Calculated properties

| crystal | space group | system | theory | remark | result |
|---|---|---|---|---|---|
| C11b PdTi2 | - | - | GAM | - | lowest ω_opt(Γ) (< 0 if imaginary) 169.4 cm^-1 |
| tetragonal Ag3Zr2 | P4/nmm, #129 | under biaxial strain of +2% in the (100) plane, other dimensions fixed | r²SCAN | - | lowest ω_opt(Γ) (< 0 if imaginary) 50.28 cm^-1 |
| rhombohedral NiPt2CoSi2 | R3m, #160 | biaxially strained by -0.75% in the (0001) plane | SevenNet-0 (machine-learned potential) | doubtful: it relaxed to a cell whose proportions differ from the given one's by over 8% | lowest ω_opt(Γ) (< 0 if imaginary) 76.96 cm^-1 |
| BiGaSb2S6 | R3m | - | r²SCAN+D3(BJ) | - | lowest ω_opt(Γ) (< 0 if imaginary) -29.03 cm^-1 |
| BTaO4 | F-43m | - | HSEsol | - | lowest ω_opt(Γ) (< 0 if imaginary) 44.59 cm^-1 |
| cubic Au3Ru | Pm-3m, #221 | - | BEEF-vdW | - | lowest ω_opt(Γ) (< 0 if imaginary) 79.18 cm^-1 |
| TaV2SiC4 | P3m1 | +1% biaxial strain in the (10-10) plane | PET-OMat-S (machine-learned potential) | - | lowest ω_opt(Γ) (< 0 if imaginary) 63.05 cm^-1 |
| Cu2CdPbS4 | I-42m | - | LDA | - | lowest ω_opt(Γ) (< 0 if imaginary) 61.08 cm^-1 |
| 3R-In2ZnS4 | - | biaxially strained by +1.5% in the (0001) plane | r²SCAN+D3(BJ) | - | lowest ω_opt(Γ) (< 0 if imaginary) 35.46 cm^-1 |
| monoclinic AlInSc2N4 | C2/m, #12 | ε = -2.4% along [100], all other strain components zero | PBEsol | - | lowest ω_opt(Γ) (< 0 if imaginary) 162.5 cm^-1 |
| orthorhombic ordered BeTe0.75Se0.25 | Amm2, #38 | - | HISS | - | lowest ω_opt(Γ) (< 0 if imaginary) 31.31 cm^-1 |
| tetragonal PdZr2Sb3 | P-4m2, #115 | - | r²SCAN | - | lowest ω_opt(Γ) (< 0 if imaginary) 60.69 cm^-1 |
| trigonal Al2Ga3BAs6 | P3m1, #156 | - | r²SCAN | - | lowest ω_opt(Γ) (< 0 if imaginary) 43.58 cm^-1 |
| monoclinic Ta2SrO6 | C2/m, #12 | +1.2% [100]/[010] shear strain | PBEsol | - | lowest ω_opt(Γ) (< 0 if imaginary) 102.4 cm^-1; ⟨ε∞⟩ 3.894; n∞ (orientational average) 1.973 |
| CsKOsO4 | I-4 | on the lattice of CsRbOsO4 | HISS+SOC | - | lowest ω_opt(Γ) (< 0 if imaginary) 48.43 cm^-1 |
| orthorhombic ordered ScSi0.5Ge0.5 | Amm2, #38 | +2.25% [010]/[001] shear strain | r²SCAN | - | lowest ω_opt(Γ) (< 0 if imaginary) 152.5 cm^-1 |
| delafossite AgInO2 | R-3m | -2% uniaxial strain along [11-20] | r²SCAN | - | lowest ω_opt(Γ) (< 0 if imaginary) 79.56 cm^-1 |
| awaruite (FeNi3) | - | biaxially strained by +2.4% in the (001) plane | HSE12s | - | lowest ω_opt(Γ) (< 0 if imaginary) 190.8 cm^-1 |
| trigonal AlSc3O6 | P-3m1, #164 | - | PBEsol | - | lowest ω_opt(Γ) (< 0 if imaginary) 89.55 cm^-1; ⟨ε∞⟩ 4.436; n∞ (orientational average) 2.106; refractive index difference ne − no -0.044 |
| Sc2Si4O11 | P-1 | on the lattice of Al2Si4O11 | rVV10 | - | lowest ω_opt(Γ) (< 0 if imaginary) -177.5 cm^-1 |
| gamma-Ge3N4 | - | - | PBEsol | - | lowest ω_opt(Γ) (< 0 if imaginary) 150.2 cm^-1; directionally averaged lattice thermal conductivity κL at 300 K 48.12 W m-1 K-1; lattice thermal conductivity (κxx + κyy + κzz)/3 at 300 K with one isotope per element 51.47 W m-1 K-1 |
| hexagonal In2N | P6_3mc, #186 | - | r²SCAN | - | lowest ω_opt(Γ) (< 0 if imaginary) 34.20 cm^-1 |
| orthorhombic NiPt2Mg | Cmmm, #65 | +2.25% [010]/[100] shear strain | MACE-MPA-0 (machine-learned potential) | - | lowest ω_opt(Γ) (< 0 if imaginary) 60.13 cm^-1 |
| triclinic Ga2AgCuS2Se2 | P1, #1 | in the CuAgIn2S2Se2 lattice | r²SCAN | - | lowest ω_opt(Γ) (< 0 if imaginary) 44.33 cm^-1 |
| Mg2SiSe4 | I-42m | - | PBEsol | - | lowest ω_opt(Γ) (< 0 if imaginary) 58.62 cm^-1; ⟨ε∞⟩ 5.220; n∞ (orientational average) 2.285; refractive index difference ne − no -0.002 |
| tetragonal InZn3La | I4mm, #107 | - | optB88-vdW | - | lowest ω_opt(Γ) (< 0 if imaginary) 40.32 cm^-1 |
| trigonal ordered W0.5Mo0.5Al5 | P312, #149 | - | EAM (force field) | - | lowest ω_opt(Γ) (< 0 if imaginary) 46.12 cm^-1 |
| rhombohedral NiPtGe2Si2 | R-3m, #166 | +2.4% uniaxial deformation along [0001] | HSE06 | - | lowest ω_opt(Γ) (< 0 if imaginary) 54.15 cm^-1 |
| tetragonal Ni2B | I4/mcm, #140 | under an applied pressure of 8 GPa | PBEsol | - | lowest ω_opt(Γ) (< 0 if imaginary) 170.4 cm^-1 |
| cubic InV3 | Pm-3n, #223 | - | vdW-DF-C09 | - | lowest ω_opt(Γ) (< 0 if imaginary) 77.95 cm^-1 |
| monoclinic Sn2HfO6 | Cm, #8 | - | r²SCAN | - | lowest ω_opt(Γ) (< 0 if imaginary) 104.3 cm^-1; ⟨ε∞⟩ 3.943; n∞ (orientational average) 1.986 |
| rhombohedral VSr3PO8 | R3m, #160 | under an applied pressure of 5 GPa | PBE0 | - | lowest ω_opt(Γ) (< 0 if imaginary) -53.75 cm^-1 |